DFT results

Im-3m V(100) on Pm-3m BaZrO3(100) / r²SCAN+rVV10 with HSE06 band edges (remark: this method failed a lab check: a barrier's change between two metals on one substrate) / electron barrier 1.08 eV / hole barrier 3.60 eV